Simulation summary

| crystal | symmetry | theory | E − E(Cmm2 order, 60% unlike pairs) [meV/atom] |
|---|---|---|---|
| GeZr2SiO8 | No. 44 | rigid-ion Morse (force field) | 5.369 |